DFT results

Within DFT (r2SCAN), Mg2 P1 Ru2(100) surface [P4/mbm, no. 127] (d_slab = 6.0 Å) is found to have a mean NN distance of 2.422 Å, a distance between the top and bottom atomic planes of the slab of 4.997 Å and a shortest interatomic distance d_min of 2.188 Å.